DFT results

[r2SCAN+rVV10] bare RuAl(110), surface Ru atom (bonded to 6 Al and 4 Ru, and to N of the adsorbate; 0.2 Å above the adsorbate-free surface's top heavy atom) beside reacted SiMe3(NHSiMe3) (split into C5H16NSi2 (on Ru) and CH3 (on Ru)), coverage 1.00 per nm² (remark: other products may be lower): min. Ru-Al bond distance = 2.57 angstrom, maximum bond distance r_max(Ru–Al) = 2.66 angstrom, lower end of the Ru–Ru bond-length range = 3.00 angstrom, largest bonded Ru–Ru distance = 3.08 angstrom, d(Ru–N_ads) = 2.22 angstrom